Computed values

ordered Ge₀.₅Si₀.₅O₂(001) slab (space group P2₁/c, #14), 9.4 Å thin film by LAK (remark: doubtful: it includes the strain energy of another functional's geometry) => surface energy per unit area 1.80 J/m2
In5P4As (space group Imm2), (100) surface, 8.5 Å film by DFT (PBE) => surface energy per unit area 0.56 J/m2
MoCr2Si6 (space group C222), (001) surface, 6.4 Å film by vdW-DF-cx (remark: doubtful: it includes the strain energy of another functional's geometry) => surface energy per unit area 2.36 J/m2
Sc₂VN₃(101̄0) slab (space group P3̄m1, #164), 10.7 Å thin film by DFT (PBE) => surface energy per unit area 2.29 J/m2